Computed values

Crystal & Symmetry & System & Method & Remark & Work function [eV] \\
\hline
ScIBr & #11 & two-dimensional structure, 3 monolayers & HSE06+D3(BJ) & - & 3.16 \\
CaLaPd$_2$As$_2$ & #164 & (11-20) face, 8.6 Å thin film & PBEsol & - & 4.16 \\
W5Ag & - & (010) film, about 14 Å thick ({100} on the underlying cubic axes), with Re for the outermost W & LDA & - & 4.27 \\
Cd$_3$SnSe$_4$ & #121 & (1 0 0) face, 9.4 Å thin film & PBEsol & - & 5.05 \\
Nb4GaC2P & P-6m2 & (11-20) surface, 6.4 Å film & PBEsol & - & 3.78 \\
WMo$_2$Se$_6$ & - & neutral Mo vacancy defect (site 1 of 2) in a sheet, periodic cell with 27 atoms & PBEsol & doubtful & 4.96 \\
IrSn4 & P4/nbm & (100) surface, 6.3 Å film & PBEsol & - & 4.18 \\
Zr$_4$N$_5$ & #12 & (0 0 1) face, 20.4 Å thin film & HSE06 & - & 3.35 \\